tetragonal Cd₅MgSn₂Zn₄ (#139) / DFT-PBEsol (remark: doubtful: the cell and its end members may not have kept one structure) / energy of mixing from Mg3Zn2Sn and Cd3Zn2Sn in the P4/mmm structure -6.206 meV/atom